compound	system	theory	remark	result
Si(100)-(2×1), with one Br on each dimer atom	one impact of a neutral 15 eV Ar atom, incident along the normal, on a line that passes 0.93 Å from Br 2.1 Å above the top and 0.70 Å from Si at the top, slab at 0 K	r2SCAN+rVV10 on r2SCAN geometries	not checked against measurements; one trajectory, not a mean	energy of the relaxed post-impact slab and all outgoing species at rest, relative to the initial slab plus the isolated projectile 3.32 eV
clean monoclinic HfO2(-111) surface	one impact of a neutral 25 eV Cl atom, incident along the normal, on a line that passes 0.80 Å from O 1.2 Å below the top and 1.59 Å from Hf 1.2 Å below the top, slab at 0 K	PBEsol on r2SCAN geometries	not checked against measurements; one trajectory, not a mean	lasting energy change (of the relaxed slab holding the Cl and whatever left it, at rest, over the untouched slab and the free projectile) -0.23 eV
bare W(100)	one impact of a neutral 15 eV He atom, incident along the normal, on a line that passes 1.16 Å from W at the top and 1.63 Å from W at the top, slab at 0 K	RPBE on r2SCAN geometries	not checked against measurements; one trajectory, not a mean; too near zero to tell its sign	energy of the relaxed post-impact slab and all outgoing species at rest, relative to the initial slab plus the isolated projectile 0.01 eV